Simulation summary

Compound & Space group & System & experiment & Method & Result \\
\hline
trigonal ordered GaTe$_{0.25}$Se$_{0.75}$ & P3m1 & substitutional zinc on the gallium site (site 2 of 4), 1 out of 16 & - & PBE+D3(BJ) & lattice constant a 3.855 Å; lattice constant c 15.91 Å; mean distance from the doped site to its 4 nearest neighbours 2.553 Å; change in volume per atom -1.228 % \\
Fe2O3 & R-3c & - & a = 5.03, c = 13.76 Å (hematite, powder, natural mineral in iron ore, XRD Rietveld refinement), density = 5.2 g/cm³ (haematite) & DFT-PBEsol & lattice constant a 4.729 Å; lattice constant c 13.27 Å; density 6.191 g/cm³; mean distance to the nearest neighbour 1.880 Å; shortest distance between two atoms 1.880 Å \\